DFT results

Compound & Case & Method & Remark & Quadrupole coupling C_Q of ⁷¹Ga [MHz] \\
\hline
a-InGaZnO4 & Ga atom (bonded to 5 O; 3.53 Å from the defect) at interstitial H (charge -1; as H on metal; nearest metals Zn at 1.6 Å, In at 2.1 Å, Zn at 2.8 Å, In at 3.0 Å and Ga at 3.3 Å) & HSE06 on r2SCAN geometries & such values missed their lab check; a learned potential made the glass; usually not the lowest form at this charge & 12.0 \\